Computed values

rVV10 run on ZrPt4Se8Te2 (P3m1) finished: volume = 23.6 Å³/atom